First-principles data

EuHBr [P4/nmm]; r2SCAN meta-GGA; net moment: 2.33 μB/atom
RbOH [I4/m]; r2SCAN meta-GGA; density: 3.82 g/cm³; energy above competing phases: 28 meV/atom; cohesive energy: 3.36 eV/atom; vs experiment: RbOH (P21/m): density 3.2 g/cm³ (298 K)
NaCl-type GdO; r2SCAN meta-GGA; density: 9.94 g/cm³; energy above competing phases: 139 meV/atom; cohesive energy: 6.39 eV/atom; states at Fermi level: 0.37 per eV per atom
YU2S2 [R-3m]; r2SCAN meta-GGA; volume: 20.3 Å³/atom
PtPdF₆ [R3̄], temperature: 1200; PET-OMat, by heating in classical dynamics; temperature of its mean structure's first change of symmetry in dynamics under a universal potential: 1050 K
B1 CaS, start: r²SCAN; GW (G0W0 from r2SCAN); calculated band gap: 4.42 eV; vs experiment: band gap 4.4 eV
Sr4ZnCrO4(CO3)2 [C2]; r2SCAN+U+rVV10; volume: 12.9 Å³/atom
PdAs2O6 [P-31m]; r2SCANh; calculated band gap: 3.17 eV
NbHf₂InO₈ [P1], compare: mixture; RPBE against the same mixture; energy in RPBE above the mixture of its competing phases: 24 meV per atom
ScCu₅Se₄ [I4̄]; HSE06 hybrid DFT; calculated band gap: 1.90 eV
V₂NaO₅F [I2₁2₁2₁]; r2SCAN meta-GGA; net moment: 0.00 μB/atom
Fe₃CoO₆ [C2]; r2SCAN+U; density: 5.33 g/cm³